Computed values

(010)-oriented SnCuNiCo surface [P2_1/m], 4.3 Å film / DFT (PBE) / surface energy: 1.10 J/m2
ZnCuSSe [P3m1] / DFT (PBEsol) / theoretical band gap: 0.00 eV
CoNiSi2 [P21], (001) surface, 4.5 Å film / optB86b-vdW / theoretical band gap: 0.00 eV
HfLa2BaO6 [P2_1/c] / SevenNet-l3i5+D3(BJ) (machine-learned potential) / energy of formation: -3.38 eV/atom
In2Sc2Se3Te3 [Imm2] / DFT (PBE) / density of states within about 0.4 eV of the Fermi level: 0.320 states/eV per atom
cubic Laves phase Zn2Mg, V_Zn^{×} center, 24-atom cell, Mg-rich / PET-OMat-S (machine-learned potential) / defect formation energy: 0.17 eV
A15 trimolybdenum silicide [Pm-3n], Mo_Si^{×} center, 32-atom cell, Si-rich / DFT (PBE) / defect formation energy: 2.79 eV
SbNbS4 [P-6m2], Ti_Nb center, 1 in 4 / DFT (PBE) (remark: doubtful: it includes the strain energy of another functional's geometry) / substitution energy: -0.17 eV
Nb2LiNaO6 [R3], Ta_Nb center (site 2 of 2), 1 in 8 / MACE-MPA-0 (machine-learned potential) / substitution energy: -1.17 eV
TiSe [Pnma], neutral Se interstitial, 32-atom cell / GFN1-xTB (tight binding) (remark: doubtful: it relaxed to a cell whose proportions differ from the given one's by over 8%) / density of states within about 0.4 eV of the Fermi level: 2.816 states/eV per atom
Ni2HfTiO6 [R3], Fe substituting for Ni (site 1 of 2), 1 in 8 / DFT (PBEsol) (remark: doubtful) / net spin moment of the cell: 14 μB / largest spin moment on one atom: 1.509 μB
(001)-oriented B1 magnesium oxide surface, 17.0 Å film / DFT (PBE) / electron affinity: 1.62 eV; vs lab value: MgO (Fm-3m): electron affinity 1 eV